formula, symmetry, method, result
LaScSe2, R-3m, PBEsol, E_form -1.84 eV/atom
rhombohedral Na₅H₄F, R3̄m, HSE06, unit-cell edge length a 3.368 Å; c 41.27 Å; density 1.695 g/cc; ⟨dNN⟩ 2.378 Å
trigonal Sc₃InAl₂N₆, P3m1, PET-OMAD-S (machine-learned potential), bulk elastic modulus 214 GPa
cubic YAu₅, F4̄3m, HSE06, bulk elastic modulus 126 GPa